First-principles data

| formula | symmetry | case | functional | remark | result | experiment |
|---|---|---|---|---|---|---|
| ligand-dissociation step Rh(cyclo[CCHCHCHCH])(CH2CHCHCH2)* ⟶ Rh(CH2CHCHCH2)* + cyclo[CCHCHCHCH]* at the Rh(100) surface | - | - | harmonic transition-state theory on rev-vdW-DF2 | this method missed its lab check on barriers; an adsorbate's ring lies on the surface, and has nearly left its metal | decadic logarithm of the forward rate coefficient in s⁻¹ at 200 °C 3.9; decadic logarithm of the forward rate coefficient in s⁻¹ at 300 °C 5.4; decadic logarithm of the forward rate coefficient in s⁻¹ at 400 °C 6.5 | - |
| polar o-phase (Pca21) ZrO2 (010) film with 6 layers of metal ions and vacuum on both sides | - | polar axis c, 2×1 cell, bare, doped with 2 N for O and 1 O vacancy per 54 Å² cell, dopants in the second cation layer | LDA on r²SCAN+rVV10 geometries | not checked against measurements; the doped film is only metastable | E_sol (NH3 in, H2O out) 2.555 eV per N; dopant-induced shift in the vacuum-level step ΔE_vac (dopant side minus far side) -0.24 eV | - |
| cubic Al2Pt | Fm-3m, No. 225 | fluorite-type structure, under a constant hydrostatic pressure of 4 GPa | r2SCAN | - | cell length a 5.847 Å | Al2Pt (fluorite, Fm-3m) at ambient pressure: a = 5.91 Å (298 K) |
| clean Si(001)-2×1 | - | gain peak (mostly the O-H stretch of OH bonded to Ge) in the infrared difference spectrum (after less before, reacting groups only, field normal to the surface, 20 cm-1 line width) of the step H2O(g) → OH* + H* (at neighbouring atoms of two dimers in one row (bare Ge and bare Ge)), 2.4 nm² cell | r²SCAN+rVV10 | not checked against measurements; the product may have lower forms | height-matched single-line IR intensity gained per simulation cell 3.1 km/mol | - |
| non-crystalline In-Zn oxide of metal composition In:Zn = 1:5 | - | O atom (bonded to 1 In and 2 Zn; to 1 In and 3 Zn without the defect; 1.60 Å from the defect) at interstitial H (charge -1; as a hydroxyl; nearest metals Zn at 2.4 Å, Zn at 2.5 Å, Zn at 2.7 Å, Zn at 2.8 Å and Zn at 2.8 Å) | HSE06 on r²SCAN geometries | such values missed their lab check; a learned potential made the glass; it may ionize in a larger cell; metals trap two of the electrons, and in HSE06 such forms are almost never as stable as charge +1 | oxygen-17 quadrupolar coupling C_Q -3.70 MHz | - |
| ordered Hf0.5Zr0.5O2 | Pc, No. 7 | substitutional nitrogen impurity at the oxygen site paired with a substitutional aluminum impurity at the zirconium site, polar orthorhombic phase, Hf and Zr in alternate (001) planes, charge +3, spin 1/2, on the O site with 1 Hf and 2 Zr at a mean 2.11 Å, about C1 symmetry, nucleus: Hf with 7 O at 2.06 to 2.30 Å, 3.1 Å from the atom with the most spin | PBEsol on HSE06 geometries | the isotropic part lacks core polarization | isotropic hyperfine coupling constant of ¹⁷⁷Hf 22.5 MHz; axial part (A∥ − A_iso)/2 of the ¹⁷⁷Hf hyperfine tensor 3.28 MHz | - |
| one V atom on free-standing monolayer 1H-MoSe2 with two neighbouring empty Se columns | - | where it lands, in a periodic sheet of 77 atoms | HSE06+rVV10 on r²SCAN+rVV10 geometries | - | highest occupied level relative to vacuum on the atom side -5.51 eV; lowest unoccupied level relative to vacuum on the atom side -4.57 eV | - |
| clean GaSb(110) | - | etch step *GaCl + HCl(g) → *GaCl-Cl + H (on 1 Sb) (HCl splitting its H-Cl bond; once the site has reacted with 1 HCl), 1.58 nm² cell | r²SCAN+rVV10 | the saddle covers only a later part of the step | zero-point energy correction to the barrier relative to the adsorbed reactant -0.08 eV; zero-point correction to the barrier measured from the separated reactants -0.05 eV | - |
| bare Si0.5Ge0.5(100), with buckled dimers (p(2×2)) | - | Si atom (bonded to 3 C and N; one of 2 alike) of intact adsorbed SiMe3(NHSiMe3), coverage 0.82 per nm² | r²SCAN ΔSCF on r²SCAN+rVV10 geometries | its lab check passed, but had no case like this; one random arrangement of the alloy | Si 2p3/2 core ionization energy (relative to the vacuum level of the surface with no adsorbate, calibrated using one experimental peak) 106.53 eV; XPS chemical shift of Si 2p3/2 from the substrate component 2.32 eV; initial-state contribution to the substrate-referenced silicon 2p3/2 binding-energy shift 0.71 eV; Si 2p3/2 XPS shift due to final-state effects, measured from the substrate's own peak 1.61 eV | - |
| amorphous SiO2 on amorphous InGaZnO4 (model 2) | - | O vacancy with added Cl (charge +1; 6.4 Å into the amorphous InGaZnO4 from the interface; nearest its centre are Cl at 0.0 Å, Ga at 2.3 Å and Ga at 2.5 Å) in a stack | PBEsol on HSE06 geometries | atoms' shifts narrowly missed their lab check; one small model of the interface; includes a wider rearrangement of the stack | initial-state O 1s core-electron binding energy shift (ΔCEBE) induced by the defect on one atom lying 3.4 Å from its centre, the higher in value of 2 classes at that radius 0.33 eV; initial-state shift in the 1s binding energy of one oxygen atom caused by the defect centered 3.5 Å away 0.49 eV; initial-state shift in the 1s binding energy of one oxygen atom caused by the defect centered 3.6 Å away 0.07 eV; initial-state shift in the 2p binding energy of one zinc atom caused by the defect centered 3.6 Å away 0.55 eV | - |
| Pd solute at the Σ13 (510)/[001] symmetrical tilt grain boundary of fcc Cu | - | one solute atom per 0.98 nm² | r2SCAN | only its sign was checked against measurements | Rice-Wang change in work of separation per solute atom, solute left in its as-cleaved position (negative if embrittling) 0.40 eV; ΔW_sep (solute at its as-cleaved surface site) 0.07 J m-2 | - |
| reaction Al(N(CH3)2)2(Cp)* → Al(N(CH3)2)(Cp)* + N(CH3)2* on Al-terminated Ni2Al3(10-11) | - | - | harmonic transition-state theory on RPBE//rev-vdW-DF2 | - | log10 of the reverse reaction rate per site in s⁻¹ at unit coverages and 300 °C 0.9; reactive sticking coefficient at 300 °C (log10) -4.6 | - |
| La substituting for Hf paired with an O vacancy at the 180° domain wall on (110) in polar orthorhombic (Pca2₁) Hf0.5Zr0.5O2 | - | with the tetragonal pattern reversed and the polar layers in register, cations ordered in planes that alternate along c, charge +1, defect at (0, 0, 0) and (0.25, -0.25, -0.25) of the non-polar parent's cell, 3-fold O site, one defect per 74 Å² of wall, wall moving with oxygen crossing the cation plane | r²SCAN+rVV10 | not checked against measurements; depends on the cell's width | pristine-wall migration barrier for the same area of wall 0.245 eV | - |
| Si-Si bond rupture of SiH(OH)-Si under attack by water (with help from H3PO4) in aqueous solution, on an edge of a ten-atom cage of silicon with H caps, as on a (100) face (cluster model) | - | 3 further explicit waters, etchant at 1 mol/L, associative path | LC-ωPBE-D3(BJ)/SMD//B3LYP-D4 | this method missed its lab check | activation free energy at 25 °C (largest rise from the reactants or any earlier minimum) 111.8 kJ/mol; log10 of the per-bond transition state theory rate in s⁻¹ at 25 °C in 1 M etchant -6.8 | - |
| borophosphosilicate glass with three B and two P to 14 Si (modelled as Si28B6P4O75) | - | reaction P-O + HBr → P-Br + H-O of one molecule with one P-O bond, at one 1.56 Å bond picked as typical, with the attacked P bonded to 4 O, and the leaving O to 1 P and 1 Si at an angle of 138° to the bond | r²SCAN+rVV10 | the glass is a bond-switching model; rough, as the saddle's unstable mode wasn't resolved | zero-point energy (ZPE) contribution to the transition state energy, referenced to the isolated molecule and the empty glass 0.10 eV | - |
| (111)A-oriented InP with a clean 2×2 surface | - | neutral Ga atom on In's site, 1.80 nm² cell | HSE06-D3(BJ)//r²SCAN+rVV10 | r2SCAN+rVV10 missed its lab check | segregation energy E(top atomic layer) − E(atomic layer 5) 0.05 eV; total-energy difference E3 − E5 for segregation from the fifth to the third atomic layer -0.03 eV | - |
| (110) silicon with a SiO2 overlayer | - | Si dangling bond (backed by three Si, a centre of the Pb family) with added Cl near the interface, 0.8 Å into the Si from interface 2 | HSE06 | one site in one model; shallow levels aren't counted; a lower structure may be missing | equilibrium charge state for any Fermi level position in the Si gap 0.00 e | - |
| hexagonal SiC | P63mc, No. 186 | substitutional V on the Si site at the Si-core vacancy-type Frank partial, 4H polytype, Burgers vector 1/4[0001], line along ⟨11-20⟩, fault plane (0001), lowest core structure found, one defect per 12.3 Å of line | HSE06 on r²SCAN geometries | the same calculation in r2SCAN missed its lab check in Si | dislocation binding energy for a Fermi level 0.59 eV above the valence band maximum, positive if attractive 1.12 eV; dislocation binding energy for a Fermi level 2.27 eV above the valence band maximum, positive if attractive 1.30 eV | - |
| NH2 adsorbed on TiN(111), with a full layer of F in the places of the next N | - | coverage 1.08 per nm², intact | vdW-DF2 | not checked against measurements; an idealized termination; a bond of the surface opens | adsorption energy (negative if bound) -1.61 eV | - |
| Ag(111) with adsorbed BCl3 and no other surface species or termination layer | - | coverage 0.87 per nm², intact | rev-vdW-DF2 | the same calculation in r2SCAN+rVV10 missed its lab check | adsorption energy (negative if bound) -0.34 eV | - |
| acetylacetone (enol) adsorbed on bare diamond(100), with symmetric dimers (2×1) | - | coverage 0.99 per nm², reacted: split into C5H7O2 (on C) and H (on C), 1 O-H bond opened and 1 C-O bond formed | RPBE-D3//r²SCAN+rVV10 | the same calculation in r2SCAN+rVV10 missed its lab check; other products may be lower | adsorption energy of the reacted state relative to the gas-phase molecule (negative if exothermic) -5.35 eV | - |
| reaction Sc(Me-amd)3* → Sc(Me-amd)2* + Me-amd* on Al/Sc-terminated Al3Sc(111) precovered with 3.4 C2H5 per nm² | - | 2.03 nm² cell, Me-amd: N,N'-dimethylacetamidinate | harmonic transition-state theory on optB88-vdW//rev-vdW-DF2 | the same calculation in rev-vdW-DF2 missed its lab check on clean surfaces' barriers; the saddle has no imaginary mode on a rigid slab; may be too fast, as any rise to the separated fragments isn't counted | decadic logarithm of the forward rate coefficient in s⁻¹ at 200 °C 5.3; decadic logarithm of the forward rate coefficient in s⁻¹ at 300 °C 6.3; decadic logarithm of the forward rate coefficient in s⁻¹ at 400 °C 7.1; decadic logarithm of the reactive sticking coefficient at 300 °C in the absence of blocking by the layer -1.5 | - |
| Ba-substituted polar orthorhombic Hf0.5Zr0.5O2 with Ba on 6.25% of cation sites and 3.12% of the O sites vacant to compensate it | - | clamped to the polar phase's (111) plane at +2% biaxial strain, in its own lowest orientation, one quasi-random Hf15Zr15Ba2O62 cell | HSE06 on r²SCAN+rVV10 geometries | not checked against measurements; the best-oriented polar phase is strongly distorted | calculated E_gap (counting any defect levels) 5.27 eV | - |
| gas-phase ligand exchange Ti(N(CH3)2)2Cl2 + Al(CH3)3 → Ti(N(CH3)2)(CH3)Cl2 + Al(N(CH3)2)(CH3)2 | - | - | PW6B95-D3(BJ)//ωB97X-D3(BJ) | not checked against measurements | reaction enthalpy ΔHr (298 K) 27.5 kJ/mol | - |
| La2O3(0001) (hexagonal, hydroxylated, 10.0 OH/nm²) | - | surface O atom (bonded to 2 H and 2 La; donating 2 H bonds to O; 0.3 Å above the adsorbate-free surface's top heavy atom) beside intact adsorbed hexafluoroacetylacetone (enol), coverage 0.83 per nm² | r²SCAN ΔSCF on r²SCAN+rVV10 geometries | its lab check passed, but had no case like this; one of several forms of this termination; the surface is metastable, as it has a lower form; the substrate's O line converged slowly; a bond of the surface opens; a little less sure, as it converged slowly | XPS chemical shift of O 1s from the substrate component 4.49 eV; O 1s XPS shift due to final-state effects, measured from the substrate's own peak 1.96 eV | - |
| the reaction Al(CH3CH(CH2)CH3)2* + NiCl2* → Al(CH3CH(CH2)CH3)2Cl* + NiCl* on Al-terminated NiAl(100) | - | - | harmonic transition-state theory on rev-vdW-DF2 | this method missed its lab check on barriers | 200 °C forward rate constant per site at unit coverages, log10(k/s⁻¹) 6.5; 300 °C forward rate constant per site at unit coverages, log10(k/s⁻¹) 7.6; 400 °C forward rate constant per site at unit coverages, log10(k/s⁻¹) 8.4; log10 of the reverse reaction rate per site in s⁻¹ at unit coverages and 300 °C 7.9 | - |
| cleavage of the Ge–O bond in Ge(OH)3-OH by OH⁻ in aqueous solution | - | 3 further explicit waters, etchant at 1 mol/L, associative path | r²SCAN-D4/SMD//B3LYP-D4 | this method missed its lab check; the change with temperature is unreliable | log10 of the per-bond transition state theory rate in s⁻¹ at 80 °C in 1 M etchant 7.2 | - |
| Ni(dmap)2 + CH3 → Ni(CH3N(CH2)CH2CH(CH3)O)(dmap) + CH4 in the gas phase | - | dmap: 1-dimethylamino-2-propoxide | transition-state theory with Eckart tunneling on r²SCAN-D4//ωB97X-D3(BJ) | not checked against measurements; spin-contaminated | log10 k at 100 °C (high-pressure limit, k in cm³ molecule⁻¹ s⁻¹) -16.1; log10 k at 200 °C (high-pressure limit, k in cm³ molecule⁻¹ s⁻¹) -15.6; log10 k at 300 °C (high-pressure limit, k in cm³ molecule⁻¹ s⁻¹) -15.2; log10 k at 400 °C (high-pressure limit, k in cm³ molecule⁻¹ s⁻¹) -14.8 | - |
| near-interfacial O_i defect in an a-HfO2/a-InGaZnO4 stack | - | 3.2 Å into the amorphous HfO2 from interface 2, bonded to 1 Hf + 1 O at charge +2, bonded to 1 Ga + 2 In + 1 Zn at charge -2 | HSE06 | one site in one model; a metastable level; the glass itself may hold the carrier; the defect moves or rebonds away from this site; its depth differs with its charge; this method missed its lab check; includes rebonding | vertical transition level relative to the a-InGaZnO4 valence band maximum, q = +1 → 0 2.92 eV; relaxation energy after the vertical transition from charge +1 to 0 2.37 eV; 1D configuration coordinate offset ΔQ, charge states +1/0 18.6 amu^½ Å | - |
| amorphous oxide with a metal composition of In:Ga:Zn = 3:1:2 | - | H atom (neighbours In at 1.70 Å (which has 4 O), Zn at 1.81 Å (5 O), In at 2.41 Å (4 O); nearest O at 2.17 and 2.50 Å) at an O vacancy with one H 2.3 Å away (charge -1; as H on metal; the missing O was bonded to 3 In and 1 Ga; the metals nearest to the vacant site are Ga at 1.8 Å, In at 2.1 Å, In at 2.3 Å, In at 2.7 Å and Zn at 3.0 Å) | r2SCAN | such values missed their lab check, which had only other elements; a learned potential made the glass; the structure isn't a minimum in HSE06; it may ionize in a larger cell; metals trap two of the electrons, and in HSE06 such forms are almost never as stable as charge +1 | ²H quadrupole coupling C_Q (eQV_zz/h) 0.083 MHz; electric-field-gradient (EFG) asymmetry η 0.28 | - |
| N(CH3)2-precovered Mo(321) (3.6 N(CH3)2 per nm²) with adsorbed CH3OH | - | 1.11 nm² cell | optB88-vdW//rev-vdW-DF2 | the same calculation in rev-vdW-DF2 missed its lab check on clean surfaces | adsorption energy E_ads (negative = bound) -0.43 eV; ΔE_ads relative to the clean surface (positive = weaker adsorption) 0.62 eV | - |
| orthorhombic ZrSi2 | Cmcm, No. 63 | interstitial phosphorus diffusion, at rest P takes a site of Si and pushes that atom out, at the highest saddle for diffusion within the (010) plane, P next to 4 Si and 4 Zr, host Si displaced off the lattice sites | r2SCAN | rough, from a coarse k-mesh | V_rel 18.8 Å^3 | - |